DFT results

niobium vanadium sulfide (Nb3VS6) in #182, dilute F on the S site (F_{S}) by r2SCAN meta-GGA => heat of solution ΔH_sol at the solubility limit 1.27 eV, volume difference relative to the pure host -2.7 Å³ per solute atom
Cu2CdSnTe0.4S3.6 in I-42m, random alloy by r2SCAN+rVV10 => mixing enthalpy 13.4 meV per atom, regular solution parameter Ω 0.297 eV per shared site, mass per unit volume 5.02 g/cm3, excess volume over the linear Vegard interpolation between end members -0.1 %
(110)-oriented Cu2InGaTe2Se2 surface in #5, Cu termination above Se and, on the other side, Te termination above In by r2SCAN+rVV10 => avg. surface energy γ_s 0.53 J/m2, mean direction-averaged surface stress (tensile positive) 0.1 N/m
(010)-oriented Y3SiTe2 surface in #71, Y3SiTe2 termination above Y3SiTe2 by r2SCAN+rVV10 => vertical relaxation of surface tellurium (negative towards the centre of the slab) 0.22 Å, vertical relaxation of surface silicon (negative towards the centre of the slab) -0.08 Å
(001)-oriented brannerite-type MgV2O6 surface, O termination above V by r2SCAN meta-GGA => isotropic part of the surface stress tensor (positive for tension) 3.5 N/m
wurtzite ZnO in P63mc, Cu on Zn's site next to In on Zn's site by HSE06 hybrid DFT => magnetic moment (q = +1) 1 μ_B, magnetic moment (q = 0) 0 μ_B
zircon-type HfSiO4, P on the Si site (P_{Si}) by HSE06 hybrid DFT (remark: some electrons of P_Si(-5) may be the host's own; P_Si(-5) may not be converged) => magnetic moment (q = -5) 0 μ_B
YAu3 intermetallic in #59, (001) face, 2 Au termination above YAu by r2SCAN meta-GGA => surface energy σ 0.99 J/m2